* O6RuSr2Ti in Fm-3m, La(Sr) defect, 1 out of 8: r²SCAN a 7.837 Å, avg. dopant–NN distance (12 neighbors) 2.732 Å, volume change per atom 0.200 %
* CdMgSTe in I212121: r²SCAN a 6.146 Å, cell parameter along the b axis 6.153 Å, c-axis length 12.20 Å
* BPt2Sr in P3212: r²SCAN a 5.662 Å, c-axis length 7.536 Å
* Cd7S4Se3 in R3, As(S) defect (site 1 of 2), 1 out of 8: r²SCAN a 10.43 Å, c-axis length 9.667 Å, avg. dopant–NN distance (6 neighbors) 2.780 Å, volume change per atom 0.891 %